Simulation summary

With PBEsol, we obtain for a zirconium adatom on palladium (111) a minimum adatom–Pd distance in the ground-state adsorption geometry of 2.38 Å, a Δz from the clean surface's topmost atom, at the most stable binding site of 1.68 Å, a net atomic charge from Bader analysis at the most stable site of 1.39 e, an adatom local spin magnetic moment, magnitude, by Hirshfeld analysis at the energetically most favorable site of 0.00 μB and an energy cost of moving from the fcc to the hcp hollow of -0.099 eV.